CrGaS2Cl2, freestanding sheet, on the lattice of CrGaS2Br2; RPBE; maximum local spin moment 3.126 Bohr magnetons